The band of the O-H stretch of OH bonded to Ge (one mode per cell) at the reacting site before the step Ge-O-H* + Hf(NMe2)4 → Ge-O-Hf(NMe2)3* + HNMe2 (earlier: GeCl4 binds at O-H and loses Cl as HCl, then H2O replaces the grafted group's Cl with OH, releasing HCl (three times)) on (101) surface of α-cristobalite SiO₂ with 4.9 Q³ silanols/nm² (cell covering 1.6 square nanometres) was studied in GGA-PBEsol (remark: such values missed their lab check in r2SCAN+rVV10), where its harmonic vibrational wavenumber ν̃ equals 3699 1/cm.
Within r2SCAN+rVV10, N2 adsorbed on bare hexagonal La2O3(0001) (coverage 0.83 per nm², intact) is found to have a surface distortion energy of 0.00 eV, a distortion energy of the adsorbate, E_dist,ads of 0.00 eV, an adsorbate-surface interaction energy E_int at the adsorbed geometry of -0.21 eV, a ΔEc,nl on adsorption (nonlocal dispersion term) of -0.09 eV, a zero-point energy change upon adsorption (ΔZPE) of 0.03 eV and a maximum harmonic frequency of the adsorbate of 2426 1/cm.
The ligand transfer Cl* + Sn(acac)2 → acac* + SnCl(acac), which hands acac to a top Cu atom (originally bonded to 3 Cl) on CuCl(110) surface (simulation cell with a 1.60 nm² cross-section parallel to the surface) was studied in HSE06-D3(BJ)//r2SCAN+rVV10 (remark: r2SCAN+rVV10 missed its lab check on barriers; a higher saddle may lie on the way; a lower path may exist; the saddle may be that of another motion; the whole slab distorted, so it may not be the real surface), where its barrier height measured from the adsorbed state equals 1.68 eV, its energy of the transition state relative to the isolated reactants equals 0.26 eV and its reverse activation energy from the adsorbed products equals 0.61 eV.
Within HSE, Co incorporated on the In sublattice in bixbyite In₂O₃ (6-fold O-coordinated In site, mean distance 2.18 Å, total magnetic moment 1 μB for q = +1 and 2 μB for q = 0, metastable configuration for q = 0) (remark: a lower electronic state was found; the host also self-traps holes; such barriers missed their lab check, and real ones can be far lower) is found to have a height of the crossing point above the initial-state minimum in the configuration coordinate diagram, hole capture at q = 0 of 0.02 eV and a hole capture barrier from Marcus theory (initial charge state 0) of 0.01 eV.
A substitutional Ni dopant in diamond (C) (charge -1, spin 3/2, about Td symmetry, nucleus: Ni with 4 C at 1.77 Å, part of the defect and with the most spin) was studied in DD-PBE0 on HSE06 geometries (remark: transition-metal guests' couplings missed their lab check; the orbital term is left out, and may be large), where its ⁶¹Ni anisotropic hyperfine interaction constant b (A∥ = a + 2b) equals 0.00 MHz.
Within transition-state theory with Eckart tunneling on CCSD(T)//ωB97X-D3(BJ), the silylation channel of the gas-phase MoOCl₃ + SiH₂Cl₂ reaction leading to MoO(SiHCl₂)Cl₂ + HCl (remark: not checked against measurements; its basis overbinds saddles with such heavy atoms, so the barrier is probably too low) is found to have a log10(k∞/cm³ molecule⁻¹ s⁻¹) at 100 °C of -30.9, a log10(k∞/cm³ molecule⁻¹ s⁻¹) at 200 °C of -27.6, a log10(k∞/cm³ molecule⁻¹ s⁻¹) at 300 °C of -25.4 and a log10(k∞/cm³ molecule⁻¹ s⁻¹) at 400 °C of -23.8.
An In atom (bonded to 6 O; to 5 O without the defect; 2.55 Å from the defect) at interstitial H (charge -1; as a hydroxyl; nearest metals In at 2.5 Å, In at 2.7 Å, In at 2.8 Å, Ga at 2.8 Å and Ga at 2.9 Å) in amorphous In-Ga-Zn-O (In:Ga:Zn = 10:1:1) was studied in LAK on r2SCAN geometries (remark: such values missed their lab check, which had only other elements; a learned potential made the glass; it may ionize in a larger cell; metals trap two of the electrons, and in HSE06 such forms are almost never as stable as charge +1), where its ¹¹⁵In NQCC (C_Q) equals -210 MHz.
gaseous GaMe2(AsH3) (name: (arsine)dimethylgallium) was studied in binary-encounter-Bethe (BEB) theory on G0W0 levels//ωB97X-D3(BJ) (remark: this method missed its lab check), where its total electron ionization (EI) cross-section maximum equals 16.1 Å².
Within rev-vdW-DF2, a 4-atom Zn cluster on bare Si(100), with buckled dimers (p(2×2)) (lowest form found, unreacted with the surface) (remark: the same calculation in r2SCAN+rVV10 missed its lab check) is found to have an energy gain per atom on clustering of isolated adatoms (positive if clustering is favorable) of 0.04 eV, an energy per metal atom referenced to the bulk phase of the metal of -0.01 eV, a binding energy per atom relative to free atoms (positive = bound) of 1.12 eV and an energy to split into supported clusters of 2 and 2 atoms of 0.14 eV.
An In atom (bonded to 6 O; 3.86 Å from the defect) at an O vacancy (charge 0; the missing O was bonded to 1 In and 3 Zn; nearest metals Zn at 1.9 Å, In at 2.2 Å, Zn at 2.3 Å, Zn at 2.3 Å and In at 3.3 Å) in amorphous In-Zn oxide (In:Zn = 2:1) was studied in r²SCAN (remark: not checked against measurements; a learned potential made the glass; includes a lasting rearrangement of the glass; with the core hole its sign may differ), where its initial-state In 1s core-level binding energy shift relative to the In average in the defect-free film equals 0.48 eV and its initial-state ΔBE(In 1s) vs. the same atom without the defect equals 0.12 eV.
Within PBEsol on rescaled r2SCAN geometries, interstitial F in ZrB2 [P6/mmm] (under 1 bar of F2, if no compound forms) (remark: not checked against measurements) is found to have a log₁₀ ceq (dissolved F atoms per host atom, T = 100 °C) of -44.6, a log₁₀ ceq (dissolved F atoms per host atom, T = 400 °C) of -26.9 and a log₁₀ ceq (dissolved F atoms per host atom, T = 800 °C) of -18.6.
Within HSE, Si on Hf's site near the interface of HfO2/SiO2 on Si(001) (0.1 Å on the a-SiO₂ side of interface 3, the second one between SiO₂ and HfO₂, site bonded to 7 O atoms) (remark: one site in one model) is found to have a net spin moment of the cell at charge 0 of 0.00 Bohr magnetons, a nearest-neighbor distance of the Si atom, to O, charge state 0 of 1.696 Å and a q_IAO(Si), charge state 0 of 1.71 e.
A Zn atom (bonded to 4 O; 3.26 Å from the defect) at an O vacancy holding one H (charge -1; as H on metal; the missing O was bonded to 2 Ga and 2 Zn; nearest metals Ga at 1.8 Å, Zn at 2.2 Å, Ga at 2.4 Å, Zn at 3.3 Å and Ga at 3.6 Å) in amorphous In-Ga-Zn-O (In:Ga:Zn = 1:3:2) was studied in HSE06 on r2SCAN geometries (remark: such values missed their lab check; a learned potential made the glass; metals trap two of the electrons, and in HSE06 such forms are almost never as stable as charge +1), where its zinc-67 quadrupolar coupling C_Q equals 12.0 MHz.
Cl at an interstitial site in ordered Ga₀.₇₅Al₀.₂₅P [No. 215] (ordered structure, atoms exchanged with the bulk elements) was studied in HSE (remark: a lower state may be missing; not checked against measurements), where its defect formation energy with EF halfway between the VBM and CBM equals 2.62 eV, its favored charge state for the Fermi level at the gap center equals 1 e, its formation energy (charge +1, Fermi level at VBM) equals 1.48 eV and its formation energy (charge -1, Fermi level at VBM) equals 4.34 eV.
Within ωB97X-D3(BJ), gaseous LaCl3(CO)⁻ (doublet, anion of: carbonyltrichlorolanthanum) is found to have a highest Hirshfeld-partitioned spin population at a single Cl center of 0.02 and a Hirshfeld ρs(CO ligand) of 0.68.
Within PBEsol on HSE06 geometries, a Ti–C defect pair (Ti(Hf)–C(O)) in ferroelectric orthorhombic HfO₂ (charge +1, spin 1/2, on the O site with 3 Hf at a mean 2.10 Å, about C1 symmetry, nucleus: Ti with 6 O at 1.92 to 2.20 Å and 1 C at 1.94 Å, part of the defect, 1.94 Å from the atom with the most spin) (remark: not checked against measurements; this charge is never the stable one; the electron may be partly the host's own) is found to have a ⁴⁷Ti quadrupolar coupling constant of -56.3 MHz.